DFT results

Crystal & System & Functional & Remark & Stable charge state at the VBM of amorphous Al$_2$O$_3$ [e] & Equilibrium charge state at E$_F$ = E$_C$ in a-Al$_2$O$_3$ [e] \\
\hline
an O vacancy near the interface of amorphous Al2O3 on amorphous SiO2 & 0.6 Å into the amorphous Al2O3 from interface 1, at a site bonded to 1 Al + 1 Si & HISS & one site in one model; shallow levels aren't counted; a lower structure may be missing & 2 & 0.00 \\